DFT results

[DFT-HSE06] NaBaAs [F-43m]: calculated smallest valence-to-conduction band gap at the same k-point = 2.179 eV